Formula, Symmetry, System, Method, Calculated highest occupied to lowest unoccupied eigenvalue gap [eV]
ordered Si0.5Ge0.5, "Imm2, #44", "neutral vacancy on the Ge sublattice, 32-atom simulation cell, -1% equibiaxial strain parallel to (001), a {100} plane of the underlying tetragonal lattice", PBE, 0.000